Crystal & Space group & Method & E$_{f}$ [eV atom⁻¹] \\
\hline
monoclinic Ba$_{2}$SrMgS$_{4}$ & #10 & MACE-MPA-0 (machine-learned potential) & -1.82 \\
rhombohedral Lu$_{2}$SiS & #166 & BEEF-vdW & -1.29 \\
monoclinic ScInAl$_{2}$N$_{4}$ & #12 & DFT-PBEsol & -1.07 \\
rhombohedral Ba$_{2}$CuAl$_{2}$ & #166 & DFT-PBEsol & -0.19 \\